DFT results

| crystal | theory | remark | result |
|---|---|---|---|
| orthorhombic CaBr₂(010) with a hexagonal NbN(101̄0) overlayer | r2SCAN+rVV10 | this method failed a lab check: work of separation | work of interfacial separation 0.15 J/m^2 |
| trigonal Pd₃P₂S₈(0001) with a wurtz-stannite Cu₂CdSiS₄(110) overlayer | r2SCAN+rVV10 | - | work of interfacial separation 0.10 J/m^2; smallest cross-interface atomic separation 2.98 Å; interface dipole 0.15 eV |